[HSE06] Si5C3 [R3m, No. 160]: formation enthalpy = 0.24 eV/atom
[AM05] SrCaZn [P4/nmm, No. 129]: atomic volume = 33.9 Å^3/atom
[LDA] Cd3GeI8 [R-3m], -0.5% biaxial strain in the (0001) plane: computed min. direct gap = 1.964 eV
[PET-MAD-S 1.6 (machine-learned potential)] TiRh2Li [P4/mmm, No. 123]: elastic stiffness coefficient c44 = 51.44 GPa, Voigt-Reuss-Hill Poisson ratio ν_VRH = 0.294, polycrystalline longitudinal sound velocity = 5.264 km/s, transverse elastic wave velocity in the polycrystal = 2.846 km/s, θD from elastic constants = 397.6 K
[HISS] BaYB2O6 [R-3, No. 148] (remark: doubtful: the average over energy may be far from the value at the Fermi level itself, and can even change the other way): average DOS within approximately ±0.2 eV of the Fermi level = 0.753 states/eV per atom
[PBEsol] Ni2GeSi [Pmc21] (remark: without LO-TO splitting): highest-frequency Γ mode without LO–TO splitting = 382 cm-1
[PET-OMAD-S+D3(BJ) (machine-learned potential)] Al2CS [P-4m2, No. 115]: bulk elastic modulus = 121 GPa
[WC] ordered Cs0.5K0.5InPb [P4mm, No. 99] (remark: doubtful): average DOS within approximately ±0.2 eV of the Fermi level = 0.167 states/eV per atom
[PET-MAD-S 1.6 (machine-learned potential)] SiC2As4 [Pn-3m, No. 224]: atomic volume = 58.0 Å^3/atom
[r²SCAN+D3(BJ)] SrBi2O4 [C2/m, No. 12], [001] axis strained uniaxially by -1%: maximum distance from Bi to its first-shell neighbors = 2.278 Å, strain averaged over the two transverse directions = 0.158 %
[MACE-MPA-0 (machine-learned potential)] Mg5ZnS3Se3 [R3, No. 146]: formation enthalpy = -1.22 eV/atom
[r2SCAN] ordered CsK0.5Rb0.5Se [P-4m2, No. 115]: electron effective mass = 0.34 m_e